DFT results

TiAsTe4 (P2/m, no. 10) by rev-vdW-DF2 -> ΔE_f -0.31 eV per atom
CsRbAgBi (Ama2, no. 40) by MS0 -> ΔE_f -0.36 eV per atom
C5H9I4Hg2NO2 (P1) by r2SCAN+D3(BJ) -> ΔE_f -0.46 eV per atom
CuZnAlO3 (P3m1, no. 156) by r2SCAN+D3(BJ) -> ΔE_f -1.84 eV per atom